r²SCAN+rVV10 run on α-cristobalite SiO2(101) surface with 4.9 NH2 groups per nm², etch step (*O)3Si(NH2) + HF(g) + HF(g) → (*O)2SiF(NH2) + *OH + HF(g) (HF breaking the Si-O back bond, with a second HF as the proton's relay), simulation box with 1.63 nm² in-plane area (remark: the surface is metastable, as it has a lower form) finished: zero-point vibrational energy (ZPVE) correction to the barrier height from the adsorbed state = -0.01 eV, zero-point energy difference, transition state minus isolated reactants = 0.14 eV, change in zero-point energy on co-adsorption of the two molecules before they react = 0.16 eV, ZPE(separated products) − ZPE(separated reactants) = 0.13 eV